DFT results

Calculations on Zr segregated at the Σ5 (210)[001] symmetric tilt grain boundary in fcc Cu (1 solute atom per 0.86 nm²) with r2SCAN (remark: not checked against measurements) yield an E_seg^FS (substitutional site in bulk Cu → most stable site on either fracture surface, negative = bound) of -0.46 eV.
Calculations on a single N adatom on bare θ-TaN(0001), ending in Ta with rev-vdW-DF2 yield a closest Ta separation at the energetically most favourable adsorption site of 2.03 angstrom, an adatom z coordinate at its ground-state site, with the clean surface's topmost atom at z = 0 of 1.18 angstrom, a QTAIM (Bader) charge at the minimum-energy site of -1.41 e and a magnitude of the adatom's Hirshfeld magnetic moment (spin only) at the lowest-energy site of 0.00 μB.
With r2SCAN+rVV10, we obtain for a short-circuited Ag(110)/wurtzite AlN(0001)/Ag(110) capacitor (8 cation planes thick, fcc Ag strained to fit the film, abrupt single-domain model, at the interface that the polarization points away from) (remark: not checked against measurements; the electrode is strained by up to 7.0%; an electrode reconstructed) an interface distance d from the film's terminal cations to the electrode's first atomic layer of 2.66 angstrom, an interface-plane rumpling on the electrode side of 0.28 angstrom, an area-normalized Bader charge of the adjacent half-electrode of 2.80 e/nm², a mean Bader charge on the outermost nitrogen atoms of the film of -2.09 e and a z(outermost N) − z(outermost cations) in the film (z pointing outward) of 0.57 angstrom.
Calculations on the reaction Ni(CH3N(CH3)CHCH(CH3)O)(dmap)* → Ni(dmap)* + CH3N(CH3)CHCH(CH3)O* on Si-terminated NiSi2(111) (dmap: 1-dimethylamino-2-propoxide) with RPBE//rev-vdW-DF2 (remark: this method puts whole depositions too far uphill) yield a reaction energy for separately adsorbed reactants and products of -1.69 eV.
With HSE06, we obtain for an O vacancy in a stack of amorphous Al2O3 between TiN(001) electrodes (2.2 Å from the electrode's outer plane at interface 1, at a site bonded to 3 Al + 1 Ti, 8.6×10¹³ per cm²) (remark: one site in one model; includes a wider rearrangement of the stack; not checked against measurements) a defect formation energy for electrons exchanged with the electrode Fermi level, with respect to O2 molecules of 6.44 eV, an energy of O uptake by the electrode from this site onto an interior N site, the N relocating towards or into the interface (negative when downhill) of 7.30 eV, a scavenging energy for moving this site's O into an existing N vacancy in the electrode (negative = favourable) of 2.42 eV and a reaction energy for moving this site's oxygen atom to the nearer interface (negative = exothermic) of 1.40 eV.
With PBEsol (partly with r2SCAN force constants) + T-matrix and Boltzmann transport, we obtain for O on P's site in zinc-blende BP (F-43m) (charge +1, no free-carrier scattering, 1e20 defects/cm³, 300 K, relaxation-time approximation) (remark: the same calculation in r2SCAN missed its lab check on dopants that give free carriers) a frequency below which phonons carry 50% of the heat of 3.5 THz and a phonon mean free path (MFP) at which cumulative κ reaches 50% of the total of 760 nm.
With HSE06, we obtain for interstitial F (F_i) in monoclinic IGZO (P2/m, monoclinic) (Ga and Zn ordered in rows, charge +2, spin 3/2, about Cs symmetry, nucleus: Zn with 5 O at 1.95 to 2.24 Å, 4.98 Å from the atom with the most spin, mean of 2 alike) (remark: the isotropic part lacks core polarization) an a_iso(⁶⁷Zn) of -8.60 MHz and a Zn-67 anisotropic HFCC A_dip (A∥ = A_iso + 2A_dip) of 0.52 MHz.
Calculations on the initial uptake of TiBr4 after the inhibitor (dimethylamino)trimethylsilane (100 Pa; a full layer wherever it stays) on bare Cu(111) versus methylated amorphous SiO2 (a model of SiOCH), with 2.8 Si-CH3 and 1.4 OH per nm² (precursor at 10 Pa) with transition-state theory on r2SCAN+rVV10 (no better than guessing on published processes) (remark: this method missed its lab check on sticking probabilities; first steps on ideal surfaces, not a film's selectivity; one patch of a glass that a learned potential made; the limits are for a further step that takes 1 s or no time; the slab may have a lower form; this approach missed its lab check on selectivity; uptake on Cu(111) is rough) yield a lower limit of log10 of the uptake-rate ratio Cu(111)/SiOCH at 400 °C of 5.4, a lower limit of log10 of the uptake-rate ratio Cu(111)/SiOCH at 550 °C of 2.2, an upper limit of the common logarithm of the uptake rate on Cu(111) divided by that on SiOCH, 400 °C of 7.7 and an upper limit of the common logarithm of the uptake rate on Cu(111) divided by that on SiOCH, 550 °C of 6.9.
With HSE06, we obtain for N on O's site in amorphous Ga-Zn oxide (Ga:Zn = 5:1) (at an O site originally bonded to Ga at 1.85 Å, Ga at 1.85 Å, Ga at 1.89 Å) (remark: a learned potential made the glass; not checked against measurements, and a related check on crystals missed; a single hole may be bound too weakly; one site in one model) an effective correlation energy U of -1.15 eV.
Calculations on an O atom (bonded to 1 In and 2 Zn; 3.66 Å from the defect) at an O vacancy (charge +2; the missing O was bonded to 3 In and 1 Zn; nearest metals In at 2.2 Å, In at 2.6 Å, Zn at 2.7 Å, In at 2.7 Å and In at 3.3 Å) in amorphous In-Ga-Zn-O (In:Ga:Zn = 2:1:1) with HSE06 on r2SCAN geometries (remark: such values missed their lab check; a learned potential made the glass; includes a lasting rearrangement of the glass) yield a ¹⁷O quadrupolar coupling constant C_Q of 4.44 MHz.
Calculations on HI adsorbed on hydroxylated α-cristobalite SiO2(101) with 4.9 single Si–OH groups per nm² (molecular adsorbate, areal density 0.61 nm⁻²) with r2SCAN+rVV10 yield a deformation energy of the surface of 0.15 eV, an adsorbate preparation energy of 0.02 eV, a ΔE_int of the deformed adsorbate and slab of -0.52 eV, an adsorption energy contribution from nonlocal vdW correlation of -0.12 eV, a zero-point vibrational energy difference upon adsorption of 0.04 eV and a highest harmonic vibrational frequency of the adsorbate of 1862 1/cm.
Calculations on gaseous SOBr2 (name: thionyl bromide) with ωB97X-D3(BJ) yield a Hirshfeld atomic charge of S of 0.37 e, a Hirshfeld atomic charge of O of -0.26 e and a Hirshfeld atomic charge of each Br of -0.06 e.
With r2SCAN with HSE06 band edges, we obtain for vanadium (V, which isn't a vacancy) on C's site in 3C-SiC (F-43m) (in the growth that favours it most, with chemical potentials relative to the elements of -1.01 eV for V and -0.4 eV for C) (remark: an unsure finite-size correction; not checked against measurements) a formation energy in the +3 charge state with the Fermi level at the valence band maximum of 3.50 eV.
With transition-state theory on HSE06-D3(BJ)//r2SCAN+rVV10 (no better than guessing on published processes), we obtain for the initial uptake of HfCl4 after the inhibitor trimethoxy(propyl)silane (100 Pa; a full layer wherever it stays) on amorphous Si3N4 with 4.3 NH2 and 4.3 NH per nm² versus amorphous SiO2 with 4.1 OH per nm² (precursor at 10 Pa) (remark: r2SCAN+rVV10 missed its lab check on sticking probabilities; first steps on ideal surfaces, not a film's selectivity; one patch of a glass that a learned potential made; the slab has a lower form; this approach missed its lab check on selectivity; uptake on Si3N4 may be too high) a log10 of the Si3N4/SiO2 uptake rate ratio at 150 °C of 0.0, a log10 of the Si3N4/SiO2 uptake rate ratio at 250 °C of 0.0 and a log10 of the Si3N4/SiO2 uptake rate ratio at 350 °C of 0.0.
Calculations on V_O in amorphous In-Ga-Zn-O (In:Ga:Zn = 2:3:1 at. ratio) (average of all samples) with r2SCAN + transition-state theory (remark: a learned potential made the glass; not checked against measurements) yield a log₁₀(D / cm² s⁻¹) at 100 °C for EF = E_CBM, including trapping at q = 0 of -22.1, a log₁₀(D / cm² s⁻¹) at 200 °C for EF = E_CBM, including trapping at q = 0 of -17.7, a log₁₀(D / cm² s⁻¹) at 300 °C for EF = E_CBM, including trapping at q = 0 of -14.9 and a log₁₀(D / cm² s⁻¹) at 400 °C for EF = E_CBM, including trapping at q = 0 of -12.9.
Calculations on the Σ25 (430)[001] symmetric tilt grain boundary in diamond-cubic C with PBEsol (remark: not checked against measurements) yield an ideal work of separation of 8.23 J m⁻².
Calculations on the gas-phase dissociation Nb(NtBu)Br⁻ → NbBr⁻ + NtBu with ωB97M-V//ωB97X-D3(BJ) (remark: not checked against measurements; a ground state's spin is unsure) yield a fragmentation energy at 0 K of 5.67 eV.
Calculations on SiH3* → SiH2* + H* on Mo(321) with rev-vdW-DF2 (remark: this method missed its lab check) yield an intrinsic activation energy of the surface step, from the adsorbed reactant of 0.09 eV.
Calculations on the reaction [C2H3O2]* + Hf(OtBu)4 → OtBu* + [C2H3O2]Hf(OtBu)3 (Hf(OtBu)4 = tetrakis(tert-butoxo)hafnium) at a full inhibitor layer of acetic acid (bound by AcOH + NH2* → C2H3O2* + NH3; 4.3 per nm²), less one molecule per cell, on a-Si3N4 slab terminated by NH2 (4.3 nm⁻²) and NH (4.3 nm⁻²) (10 Pa gas pressure, 1.16 nm² cell) with transition-state theory on rev-vdW-DF2//r2SCAN+rVV10 (remark: not checked against measurements; an unconfirmed saddle; crowded by its periodic images; its edge-sharing tetrahedra may be unusually reactive; one patch of a glass that a learned potential made; the slab has a lower form; with estimated vibrations) yield a base-10 logarithm of the per-site net rate in s⁻¹ at 150 °C, assuming no competing reactions of -35.2, a base-10 logarithm of the per-site net rate in s⁻¹ at 250 °C, assuming no competing reactions of -29.9 and a base-10 logarithm of the per-site net rate in s⁻¹ at 350 °C, assuming no competing reactions of -26.4.
With r2SCAN, we obtain for a Zn atom (neighbours O at 1.92, 2.01 and 2.01 Å; H at 1.66 Å; nearest metal Zn at 2.57 Å; 1.66 Å from the defect) at interstitial H (charge -1; as H on metal; nearest metals Zn at 1.7 Å, Zn at 1.8 Å, Zn at 2.4 Å, Zn at 2.6 Å and Zn at 2.6 Å) in amorphous In-Ga-Zn-O (In:Ga:Zn = 1:1:4) (remark: not checked against measurements; a learned potential made the glass; usually not the lowest form at this charge; without the cell's charged background, about 0.2 eV higher per unit of positive charge; with the core hole its sign may differ) an initial-state chemical shift of the Zn 1s binding energy from its mean in the defect-free film of 0.59 eV and an initial-state Zn 1s core-level binding energy shift relative to the same atom in the defect-free structure of -0.53 eV.
Calculations on bis(ethylcyclopentadienyl)ruthenium adsorbed on a full inhibitor layer of (dimethylamino)trimethylsilane (bound by SiMe3(NMe2) + H* → SiC3H9* + C2H7N; 3.4 per nm²) on (2×1)-reconstructed Si(100) with each dimer capped by one OH and one H (OH groups all on the same side of the row) (simulation cell cross-section 1.18 nm²) with r2SCAN+rVV10 (remark: crowded by its periodic images) yield a minimum interatomic distance between C of the adsorbed molecule and H of the inhibitor layer of 2.66 angstrom and a precursor Ru height above the top non-hydrogen atom of the undisturbed layer of 2.9 angstrom.
Calculations on the gas-phase reaction CH3CH(OH)CH2NCH2 → CH3C(CH2)OH + CH2NH with RPBE//PBE0-D3(BJ) (remark: not checked against measurements) yield a molar reaction enthalpy at 298 K of 30.6 kJ mol⁻¹.
Calculations on a free pair of neutral arsenic atoms (lowest-energy electronic solution found, vs. two non-interacting atoms) with scalar-relativistic MP2 (remark: not checked against measurements) yield an interaction potential at an internuclear distance of 1.3 Å of 28.19 eV, an interaction potential at an internuclear distance of 1.4 Å of 16.39 eV, an interaction potential at an internuclear distance of 1.5 Å of 8.526 eV, an interaction potential at an internuclear distance of 1.6 Å of 3.360 eV, an interaction potential at an internuclear distance of 1.8 Å of -1.948 eV and an interaction potential at an internuclear distance of 2 Å of -3.620 eV.
With HSE06 on r2SCAN geometries, we obtain for an O atom (bonded to 2 In and 2 Zn; 2.88 Å from the defect) at an O vacancy (charge 0; the missing O was bonded to 3 In and 1 Zn; nearest metals In at 1.7 Å, In at 1.8 Å, In at 2.7 Å, Zn at 2.7 Å and In at 3.6 Å) in amorphous In-Ga-Zn-O (In:Ga:Zn = 5:1:3) (remark: such values missed their lab check; a learned potential made the glass) a ¹⁷O quadrupolar coupling constant C_Q of 3.03 MHz.